DFT results

r2SCAN meta-GGA predicts that a Ge atom occupying a B lattice site in Li₂BF₅ in Fddd (1-in-4 replacement) has a lattice constant a of 7.522 Å, a lattice constant b of 7.509 Å, a lattice constant c of 11.66 Å, a mean distance from the doped site to its 4 nearest neighbours of 1.804 Å and a change in volume per atom of 5.255 %. DFT (PBEsol) predicts that Ga2Sn4BiAs in I-4 has a density of states within about 0.4 eV of the Fermi level of 0.148 states/eV per atom, a shear modulus (Hill average) of 20.59 GPa, a Young's modulus (Hill average) of 53.51 GPa, a highest zone-centre vibration of the computed cell of 222.3 cm⁻¹, an energy of mixing from GaSn2Bi and GaSn2As in the I-42d structure of 11.72 meV/atom and a Poisson's ratio (Hill average) of 0.299. SCAN gives Sc₆Sn₂N in Fm3̄m a density of states within about 0.4 eV of the Fermi level of 1.031 states/eV per atom. DFT (PBEsol) predicts that Mn substituting for Cr in NiCr2Te4 in I41/amd (1 in 8) has a lattice constant a of 7.672 Å, a lattice constant c of 10.88 Å, a mean distance from the doped site to its 6 nearest neighbours of 2.667 Å and a change in volume per atom of -0.250 %. r2SCAN meta-GGA predicts that the (001) surface of Zr2InN in Cmcm (4.6 Å film) has a work function of 3.43 eV. rVV10 gives ordered HfTaS₀.₅Se₃.₅ in P3m1 a density of states within about 0.4 eV of the Fermi level of 0.384 states/eV per atom. PBEsol0 predicts that ordered Y₂Te₀.₅S₀.₅Se₂ in Cm has a calculated band gap of 2.50 eV. HSE06 hybrid DFT predicts that Sr₂Ag₂Ga in C2/c has a calculated band gap of 0.00 eV. PBEsol+DMFT gives WVS₃Se in P3m1 a largest lasting moment of a d shell in the paramagnet of 0.502 μB and a largest instantaneous moment of a d shell of 1.837 μB. DFT (PBEsol) predicts that Ni₂Fe₂Co₃ in Cm has a lattice constant a of 4.265 Å, a lattice constant b of 2.464 Å, a lattice constant c of 14.18 Å, a density of 9.091 g/cm³, a mean distance to the nearest neighbour of 2.452 Å and a mean distance from Co to its 12 nearest neighbours of 2.462 Å. DFT (PBEsol) gives the FrAuI₂Cl (100) surface in I4/mmm (slab thickness = 16.2 Å) a calculated smallest direct gap of 0.962 eV. MACE-MPA-0 (machine-learned potential) predicts that a Mn atom occupying a Cu lattice site in Hf₃Cu₂Al₇ in C2/m (1-in-6 replacement) has a substitution energy of -0.03 eV. r2SCAN meta-GGA predicts that the neutral Al vacancy (next to 12 Al, 1 La and 1 Rh) in LaRhAl₁₁ in P1̄ (26-atom host supercell) has a density of states within about 0.4 eV of the Fermi level of 0.385 states/eV per atom. MS-B86bl gives LaIr₂Al₂ in P4/nmm a density of states within about 0.2 eV of the Fermi level of 0.462 states/eV per atom. DFT (PBEsol) predicts that the (100) surface of MgAg2TiS4 in I-4 (14.1 Å film) has an ionization potential of 6.11 eV. r²SCAN+SOC predicts that the (100) surface of Pd3In in Pmmn (6.9 Å film) has a surface energy of 1.31 J/m². r²SCAN+rVV10 predicts that the α-Sr₂VO₄ (001) surface (slab thickness = 18.9 Å) (remark: doubtful: it includes the strain energy of another functional's geometry) has a surface energy of 0.88 J/m². HSE06 hybrid DFT predicts that a (11-20) film of KCuTe (about 11 Å thick, orientation given in the ordered crystal's axes, with cesium in place of the outermost potassium) has a calculated band gap of 2.21 eV. r2SCAN meta-GGA gives Cs₂OsCl₄Br₂ in I4/mmm a density of states within about 0.4 eV of the Fermi level of 0.362 states/eV per atom, a spin polarisation near the Fermi level of -99.39 % and a largest spin moment on one atom of 1.539 μB. DFT (PBEsol) predicts that an Au atom occupying a Cu lattice site in HgBa₂CuO₄ in P4/mmm (1-in-4 replacement) has a density of states within about 0.4 eV of the Fermi level of 0.106 states/eV per atom. HISS predicts that the ordered ZnS₀.₄Se₀.₂Te₀.₄ (100) surface in I4̄m2 (slab thickness = 8.1 Å) has a calculated band gap of 2.69 eV. MACE-MPA-0 (machine-learned potential) gives the Sr₃In₄Ga₂ (010) surface in C2/m (slab thickness = 7.3 Å) a surface energy of 0.61 J/m². r2SCAN meta-GGA gives a neutral Fe vacancy (site 1 of 3) in Fe5Pt6Ni in Cmmm (36-atom cell) a density of states within about 0.4 eV of the Fermi level of 0.613 states/eV per atom, a spin polarisation near the Fermi level of -53.40 %, a net spin moment of the cell of 55.47 μB and a largest spin moment on one atom of 3.478 μB. MACE-MPA-0 (machine-learned potential) predicts that ordered Mg₀.₅Zn₀.₅GaAlO₄ in Imm2 has a bulk modulus of 175 GPa. PBEsol+SOC gives a Gd atom occupying a Lu lattice site in fergusonite lutetium niobate (1-in-4 replacement) a net spin moment of the cell of 6.954 μB, a largest spin moment on one atom of 6.738 μB and a largest orbital moment on one atom, in size of 0.015 μB. DFT (PBEsol) predicts that the CdZn₂Te₃ (010) surface in Imm2 (slab thickness = 6.6 Å) has a surface energy of 0.33 J/m². r²SCANh gives the neutral Ga vacancy (site 2 of 3) in Ga₃AlNAs₃ in Pm (32-atom host supercell) (remark: doubtful: the moment doesn't fit the electron count, so bands are partly filled on this k-mesh) a net spin moment of the cell of 0.750 μB and a largest spin moment on one atom of 0.174 μB. PET-OMat-S (machine-learned potential) gives ScPtGa in P6̄2m a formation energy of -1.07 eV per atom. MS-B86bl predicts that an Ag atom occupying a Ta lattice site (3-fold site) in epsilon-tantalum mononitride in P6̄2m (5.56% Ag doping) has a density of states within about 0.4 eV of the Fermi level of 0.198 states/eV per atom. SCAN0 gives the neutral Te vacancy (site 3 of 3) in WMo₂Te₆ in P6̄m2 (36-atom host supercell) (remark: doubtful) a calculated widest gap near the Fermi level of 1.509 eV and a calculated gap between filled and empty levels of 1.509 eV. r2SCAN meta-GGA predicts that Ti substituting for W (site 1 of 2) in Ta3W2Mo2P7 in P3m1 (1 in 6) has a density of states within about 0.4 eV of the Fermi level of 0.352 states/eV per atom. HSE06 hybrid DFT gives thortveitite-type scandium pyrogermanate a lattice constant a of 6.544 Å, a lattice constant b of 8.719 Å and a lattice constant c of 4.923 Å.